DFT results

* Ni2In3, (0001) film, about 11 Å thick, with Ag for the outermost In: PBEsol+SOC N(E) within ~0.2 eV of EF 0.574 states/eV per atom
* GeMnNb (space group P-62m), (10-10)-oriented surface, 5.5 Å thick film: DFT-LDA N(E) within ~0.2 eV of EF 0.925 states/eV per atom, spin polarisation of the electronic states near the Fermi level 3.41 %, maximum spin magnetic moment on a single atom 2.125 μB